Simulation summary

Formula & System & Theory & Remark & Ga 2p3/2 BE (vs. E$_{vac}$ of the adsorbate-free surface, one-point calibration to experiment) [eV] \\
\hline
hydroxylated β-Ga$_2$O$_3$(010) surface with 5.8 terminal and 5.8 bridging OH groups per nm² & surface Ga atom (bonded to 4 O, and to F of the adsorbate; 1.8 Å below the adsorbate-free surface's top heavy atom) beside intact adsorbed MoF6, adsorbed at an areal density of 0.73/nm² & HSE06 ΔSCF on r²SCAN+rVV10 geometries & its lab check passed, but had no case like this; its calibration, in a metal, may not carry over; at best metastable, as a reacted form is lower; a bond of the surface opens & 1123.16 \\
pristine In$_{0.5}$Ga$_{0.5}$As(110) & surface Ga atom (bonded to 3 As, and to Cl of the adsorbate; 0.4 Å below the adsorbate-free surface's top heavy atom) beside reacted SiH2Cl2 (split into ClH2Si (on As) and Cl (on Ga)), adsorbed at an areal density of 0.69/nm² & PBEsol ΔSCF on r²SCAN+rVV10 geometries & its lab check passed, but had no case like this; the alloy is an ordered stand-in; its calibration, in a metal, may not carry over; other products may be lower & 1121.73 \\
pristine GaAs(110) & surface Ga atom (bonded to 3 As, and to Cl of the adsorbate; 0.3 Å below the adsorbate-free surface's top heavy atom) beside the adsorbed product of the step TiCl4 → TiCl3* + Cl*, adsorbed at an areal density of 0.74/nm² & HSE06 ΔSCF on r²SCAN+rVV10 geometries & its lab check passed, but had no case like this; its calibration, in a metal, may not carry over; the product may have lower forms & 1121.99 \\
bare GaN(10-10) & surface Ga atom (bonded to 3 N, and to Br of the adsorbate; 0.2 Å below the adsorbate-free surface's top heavy atom) beside intact adsorbed HBr, coverage 1.01 per nm² & r²SCAN ΔSCF on r²SCAN+rVV10 geometries & its lab check passed, but had no case like this; its calibration, in a metal, may not carry over; at best metastable, as a reacted form is lower & 1122.15 \\
amorphous InGaZnO$_4$ surface with OH at an areal density of 6.9 nm⁻² & surface Ga atom (bonded to 3 O, and to N of the adsorbate; 1.3 Å below the adsorbate-free surface's top heavy atom) beside the adsorbed product of the step O-Sn(NMe2)3* + H2O → O-Sn(NMe2)2(OH)* + HNMe2 (earlier: Sn(NMe2)4 binds at O-H and loses NMe2 as HNMe2), adsorbed at an areal density of 0.86/nm² & HSE06 ΔSCF on r²SCAN+rVV10 geometries & its lab check passed, but had no case like this; one small patch, and a learned potential made the glass; the surface is metastable, as it has a lower form; its calibration, in a metal, may not carry over; the product may have lower forms & 1122.15 \\
adsorbate-free Ge(100) with buckled Ge-Ge dimers in a p(2×2) arrangement & Ga atom (in C4H10Ga; bonded to 2 C, and to 2 Ge of the surface) of reacted GaEt3 (split into C4H10Ga (on Ge) and C2H5 (on Ge)), adsorbed at an areal density of 0.78/nm² & HSE06 ΔSCF on r²SCAN+rVV10 geometries & its lab check passed, but had no case like this; its calibration, in a metal, may not carry over; other products may be lower & 1120.93 \\